Simulation summary

amorphous HfO2 surface bearing 6.7 OH groups per nm², reaction O-[C3H9Si]* + Hf(NO3)4 → O-Hf(NO3)3* + [C3H9Si]NO3 at a full inhibitor layer of (dimethylamino)trimethylsilane (bound by SiMe3(NMe2) + H* → SiC3H9* + C2H7N; 2.5 per nm²), surface cell area 1.19 nm², p = 10 Pa / transition-state theory on rev-vdW-DF2//r2SCAN+rVV10 (remark: not checked against measurements; one patch of a glass that a learned potential made; with estimated vibrations) / log10(r_net / s⁻¹) per site at 150 °C, competing reactions neglected: -21.9 / log10(r_net / s⁻¹) per site at 250 °C, competing reactions neglected: -18.4 / log10(r_net / s⁻¹) per site at 350 °C, competing reactions neglected: -16.1
clean W(110) surface, reaction [C2H3O2]* + Hf(MeCp)2Me2 → Me* + [C2H3O2]Hf(MeCp)2Me* (Hf(MeCp)2Me2 = dimethylbis(methylcyclopentadienyl)hafnium) at a full inhibitor layer of acetic acid (bound by AcOH → C2H3O2* + ½ H2; 7.4 per nm²), surface cell area 1.48 nm², p = 10 Pa / transition-state theory on r2SCAN+rVV10 (remark: not checked against measurements; from a constrained structure, not a true saddle; the final products' energy is unknown; with estimated vibrations) / log10(r_net / s⁻¹) per site at 150 °C, competing reactions neglected: -77.5 / log10(r_net / s⁻¹) per site at 250 °C, competing reactions neglected: -63.3 / log10(r_net / s⁻¹) per site at 350 °C, competing reactions neglected: -53.7
bare TiN(100) surface, reaction Mo(MeCp)(CO)2(NO) → O* + C8H7MoNO2* (Mo(MeCp)(CO)2(NO) = dicarbonyl(methylcyclopentadienyl)(nitrosyl)molybdenum) at a full inhibitor layer of bis(dimethylamino)dimethylsilane (bound by SiMe2(NMe2)2 → SiC4H12N* + C2H6N*; 1.1 per nm²), surface cell area 1.78 nm², p = 10 Pa / transition-state theory on r2SCAN+rVV10 (remark: not checked against measurements; from a constrained structure, not a true saddle; its electronic state is in doubt; the rate leaves out the wait in a deeper state, so may be far too fast; the top may be a constrained point on the way into the layer; the top may be too high; with estimated vibrations) / log10(r_net / s⁻¹) per site at 250 °C, competing reactions neglected: 1.4 / log10(r_net / s⁻¹) per site at 350 °C, competing reactions neglected: 0.7
amorphous SiO2 with 4.1 OH per nm², reaction O-H* + Ru(EtCp)2 → O-Ru(EtCp)* + EtCpH (Ru(EtCp)2 = bis(ethylcyclopentadienyl)ruthenium) at a full inhibitor layer of trimethoxy(propyl)silane (bound by Si(nPr)(OMe)3 + H* → SiC5H13O2* + CH4O; 2.8 per nm²), less one molecule per cell,, 1.45 nm² cell, gas at 10 Pa / transition-state theory on rev-vdW-DF2//r2SCAN+rVV10 (remark: not checked against measurements; one patch of a glass that a learned potential made; the slab has a lower form; with estimated vibrations) / log10(r_net / s⁻¹) per site at 150 °C, competing reactions neglected: -23.5
clean Ru(0001) surface, reaction HfCp2Me2 → C12H15Hf* + H* (by C-H scission; HfCp2Me2 = bis(cyclopentadienyl)dimethylhafnium) at a full inhibitor layer of acetic acid (bound by AcOH → C2H3O2* + ½ H2; 7.6 per nm²), less one molecule per cell,, surface cell area 1.57 nm², p = 10 Pa / transition-state theory on optB88-vdW//r2SCAN+rVV10 (remark: not checked against measurements; a higher saddle may lie on the way; a product has no bond to the surface, and might desorb; from a constrained structure, not a true saddle; includes a rearrangement of the surface; other bonds change too; the inhibitors move aside, over an unknown barrier; with estimated vibrations) / log10(r_net / s⁻¹) per site at 150 °C, competing reactions neglected: -31.0 / log10(r_net / s⁻¹) per site at 250 °C, competing reactions neglected: -25.7 / log10(r_net / s⁻¹) per site at 350 °C, competing reactions neglected: -22.1